DFT results

Within HSE06, the Si-site vacancy in the interface region of SiO2 on a 4H-SiC(1-100) substrate (5.6 Å past interface 2 into 4H-SiC, position bonded to 4 carbon atoms) (remark: one site in one model; the defect moves or rebonds away from this site) is found to have a total spin moment in charge state 0 of 2 μB, a d_min(C–C) across the vacancy, q = 0 of 1.56 Å and a largest atomic Hirshfeld spin population, on C, charge state 0 of 0.48 μB. Within HSE06, a Ga dangling bond (backed by three As) with Si in place of the Ga near the interface of Al2O3 on In0.5Ga0.5As(110) (1.1 Å from interface 1 into the In0.5Ga0.5As, whose upper (110) face abuts Al2O3) (remark: one site in one model) is found to have a total spin moment in charge state 0 of 0.00 μB, a nearest-neighbour distance of the Si atom (Si–As), q = 0 of 2.420 Å and an atomic charge of Si in the intrinsic atomic orbital basis, charge state 0 of -0.01 e.